Simulation summary

the reaction RuOF4(g) + 2 NH3(g) → Ru(s) + N2(g) + H2O(g) + 4 HF(g) was studied in ωB97M(2) with measured sublimation enthalpies (remark: the same calculation in ωB97M-V missed its lab check), where its reaction enthalpy at 298 K equals -4.68 eV.
the reaction NbBr5(g) + 9/2 SiH3CH3(g) → NbSi2(s) + 5/2 SiBr2(g) + 27/4 H2(g) + 9/2 CH3(g) was studied in CCSD(T) with measured sublimation enthalpies and rev-vdW-DF2's formation energy of the solid, where its reaction enthalpy at 298 K equals 9.82 eV.
Within ωB97M(2) with measured sublimation enthalpies, the reaction Mo((CH3)3CN)2(N(CH3)2)2(g) + 16/3 O3(g) → Mo(s) + 12 CO(g) + 15 H2(g) + 4 NO(g) (remark: the same calculation in ωB97M-V missed its lab check) is found to have a reaction enthalpy at 298 K of -17.77 eV.
Within ωB97M(2) with measured sublimation enthalpies, the conversion of gaseous IrH(PF3)4 + 9/2 O3 into solid iridium and the gaseous by-products 4 POF3 + 9/2 O2 + 1/2 H2O (remark: the same calculation in ωB97M-V missed its lab check) is found to have a reaction enthalpy at 298 K of -18.32 eV.
Within ωB97M-V with measured sublimation enthalpies, the reaction Al(C2H5)3(g) + 1/3 [CuI]3(g) → Cu(s) + Al(C2H5)2I(g) + 1/2 C2H4(g) + 1/2 C2H6(g) (remark: this method missed its lab check) is found to have a reaction enthalpy at 298 K of -0.74 eV.
Within CCSD(T) with measured sublimation enthalpies and rev-vdW-DF2's formation energy of the solid, the reaction of IrCl(CO)3(g) with 2 Al(CH3)3(g) to give IrAl(s), Al(CH3)2Cl(g), 3 CO(g) and 4 CH3(g) is found to have a reaction enthalpy at 298 K of 4.98 eV.
Within ωB97M-V with measured sublimation enthalpies, the reaction Rh(CH2CHCHCH2)Cp(g) + 19/2 O2(g) → Rh(s) + 9 CO2(g) + 9/2 H2(g) + H2O(g) (remark: this method missed its lab check) is found to have a reaction enthalpy at 298 K of -41.19 eV.
Within ωB97M-V with measured sublimation enthalpies and rev-vdW-DF2's formation energy of the solid, the reaction CoCp(CO)2(g) + 2/3 Si3H8(g) → CoSi2(s) + 5/2 C2H2(g) + 2 CO(g) + 8/3 H2(g) (remark: this method missed its lab check) is found to have a reaction enthalpy at 298 K of 2.71 eV.
the reaction Ni(iPr-amd)2(g) + 2/3 Si3H8(g) → NiSi2(s) + 2 CH3CH(CH3)NC(CH3)NC(CH3)CH3(g) + 11/3 H2(g) (iPr-amd: N,N'-diisopropylacetamidinate) was studied in ωB97M-V with measured sublimation enthalpies and rev-vdW-DF2's formation energy of the solid (remark: this method missed its lab check), where its reaction enthalpy at 298 K equals -0.98 eV.
the reaction TiCl4(g) + 8 SiH3Cl(g) → TiSi2(s) + 6 SiCl2(g) + 12 H2(g), per TiCl4 consumed was studied in ωB97M-V with measured sublimation enthalpies and rev-vdW-DF2's formation energy of the solid (remark: this method missed its lab check), where its reaction enthalpy at 298 K equals 6.89 eV.
the reaction Al(CH3CH(CH2)CH3)3(g) + Rh(CH2CHCH2)(CO)2(g) → RhAl(s) + 3 CH3C(CH2)CH3(g) + 1/2 CH3CHCH2(g) + 1/2 CH2CCH2(g) + 2 CO(g) + 3/2 H2(g) was studied in ωB97M(2) with measured sublimation enthalpies and rev-vdW-DF2's formation energy of the solid (remark: the same calculation in ωB97M-V missed its lab check), where its reaction enthalpy at 298 K equals 1.01 eV.
Within ωB97M(2) with measured sublimation enthalpies and rev-vdW-DF2's formation energy of the solid, the reaction 2 NiCp2(g) + SiCl4(g) + 4 H2(g) → Ni2Si(s) + 4 CpH(g) + 4 HCl(g) (remark: the same calculation in ωB97M-V missed its lab check) is found to have a reaction enthalpy at 298 K of 1.67 eV.
the reaction RuH2(PF3)4(g) + 1/2 [Al(N(CH3)2)3]2(g) → RuAl(s) + 3/2 HN(CH3)2(g) + 4 PF3(g) + 3/2 CH3NCH2(g) + H2(g) was studied in ωB97M(2) with measured sublimation enthalpies and rev-vdW-DF2's formation energy of the solid (remark: the same calculation in ωB97M-V missed its lab check), where its reaction enthalpy at 298 K equals 4.95 eV.
the reaction 2 RuCl4(g) + 7/2 Si2H6(g) → Ru2Si3(s) + 4 SiCl2(g) + 21/2 H2(g) was studied in ωB97M(2) with measured sublimation enthalpies and rev-vdW-DF2's formation energy of the solid (remark: the same calculation in ωB97M-V missed its lab check), where its reaction enthalpy at 298 K equals -9.65 eV.
Within ωB97M(2) with measured sublimation enthalpies and rev-vdW-DF2's formation energy of the solid, the reaction Ti(N(CH3)2)4(g) + 3/2 [AlI3]2(g) + 5/2 H2(g) → Al3Ti(s) + 4 CH3NCH2(g) + 9 HI(g) (remark: the same calculation in ωB97M-V missed its lab check) is found to have a reaction enthalpy at 298 K of 14.42 eV.
Within ωB97M-V with measured sublimation enthalpies and rev-vdW-DF2's formation energy of the solid, the reaction Mo(N(CH3)2)4(g) + 2 SiH4(g) → MoSi2(s) + 4 CH3NCH2(g) + 6 H2(g) (remark: this method missed its lab check) is found to have a reaction enthalpy at 298 K of 0.16 eV.